Simulation summary

W₄Se₇S (space group #8), +2.25% shear strain between [001] and [010] by GFN1-xTB (tight binding) -> hole eff. mass (directional harmonic avg.) 1.172 m_0